Simulation summary

- AlB2-type ZrB2: PET-OMAD-S (machine-learned potential) bulk modulus B_0 221 GPa; vs experiment: bulk modulus 218 GPa
- TiGaAl (space group No. 187): PET-OMAD-S (machine-learned potential) bulk modulus B_0 109 GPa